Simulation summary

Formula & Symmetry & System & Functional & Remark & Result \\
\hline
CrPt5 & - & (010) film, about 12 Å thick, with Ni for the outermost Pt & r2SCAN meta-GGA & - & density of states within about 0.2 eV of the Fermi level 1.120 states/eV per atom; spin polarisation near the Fermi level 5.48 %; largest spin moment on one atom 3.106 μB \\
trigonal In$_4$Se$_3$S & P-3m1 & - & B3PW91 & - & calculated widest gap near the Fermi level 1.538 eV; calculated gap between filled and empty levels 1.538 eV \\
monoclinic SiTeS & C2 & - & PBEsol+D3 & - & volume 28.5 Å³/atom \\
tetragonal V$_2$Pt$_3$ & I4/mmm & - & HSE06 hybrid DFT & - & calculated band gap 0.00 eV \\
Rh2ZnPdBi8 & I4/mmm & - & HSE06 hybrid DFT & - & shear modulus (Hill average) 25.11 GPa; Young's modulus (Hill average) 68.11 GPa; highest zone-centre vibration of the computed cell 131.1 cm⁻¹; Poisson's ratio (Hill average) 0.356; longitudinal speed of sound in a polycrystal 3.200 km/s; transverse speed of sound in a polycrystal 1.512 km/s \\
Rh2PtIn & I4/mmm & Zn substituting for In, 1 in 8 & HSE06 hybrid DFT & - & density of states within about 0.4 eV of the Fermi level 0.765 states/eV per atom \\
Hf4RhPd & Cmmm & (100) surface, 4.6 Å film & r2SCAN meta-GGA & - & work function 3.92 eV \\
MgMoN2 & P63/mmc & Na substituting for Mg, 1 in 8 & HSE06 hybrid DFT & doubtful: it includes the strain energy of another functional's geometry & substitution energy 2.40 eV \\
orthorhombic W$_3$MoS$_6$Se$_2$ & Imm2 & substitutional Cl impurity at the Se site (Cl$_{Se}$), 1 in 4 & HSE06+D3(BJ) & doubtful: it includes the strain energy of another functional's geometry & substitution energy 1.32 eV \\
tetragonal TiNbZn$_2$ & P4/mmm & - & r2SCAN meta-GGA & - & density of states within about 0.4 eV of the Fermi level 0.641 states/eV per atom \\
monoclinic Zr$_3$MoRu$_2$Si$_3$ & Cm & - & DFT-LDA & - & density of states within about 0.4 eV of the Fermi level 0.398 states/eV per atom \\
tetragonal Ti$_5$Pd$_3$ & P4/mmm & (110) surface plane, 10.2 Å film & vdW-DF2 & doubtful: it includes the strain energy of another functional's geometry & surface energy 1.69 J/m2 \\